Calculated properties

As$_{3}$Fe$_{2}$Ti$_{2}$Zr$_{2}$ (Amm2); r2SCAN (remark: doubtful: the cell and its end members may not have kept one structure); formation energy referenced to the Amm2 phases of Ti$_{4}$Fe$_{2}$As$_{3}$ and Zr$_{4}$Fe$_{2}$As$_{3}$: 66.46 meV per atom